DFT results

At the PBEsol+D3(BJ) level, BeZnI2Br2 in C2 (remark: doubtful: it includes the strain energy of another functional's geometry) shows a BeZnI4–BeZnBr4 mixing energy (I222 endmembers as reference) of 5.154 meV/atom.